Crystal & Symmetry & System & Functional & Average lattice thermal conductivity at 300 K (r2SCAN+rVV10) [W/m·K] & Lowest directional κL at 300 K (r2SCAN, phonon BTE) [W/m·K] & κL,max/κL,min at 300 K (r2SCAN, BTE) & r2SCAN BTE mode-averaged phonon linewidth normalized by frequency at 300 K [%] & off-diagonal fraction κOD/κL at 300 K (BTE, r2SCAN) [%] \\
\hline
Tl₂Pb₂ZrTe₅ (thallium lead zirconium telluride) & P4₁, no. 76 & temperature: 300 & Boltzmann equation in r2SCAN+rVV10 & 0.68 & 0.64 & 1.16 & 4.68 & 31.05 \\